DFT results

## K2Na3Te3 [I4/m]
r2SCAN+rVV10 results
density: 3.49 g/cm^3
decomposition energy (negative if stable): 40 meV atom⁻¹
atomization energy per atom: 2.68 eV per atom

## RbBiF4 [P4/mmm]
DFT (PBE) results
ΔE_f: -2.55 eV per atom

## Li2MnFe2O5 [P1]
HSE06 hybrid DFT results
calculated minimum direct band gap: 3.11 eV

## YbMgPb [Pnma]
r2SCAN meta-GGA results
density: 8.30 g/cm^3
decomposition energy (negative if stable): -91 meV atom⁻¹
atomization energy per atom: 2.71 eV per atom
total DOS at the Fermi energy: 0.57 per eV per atom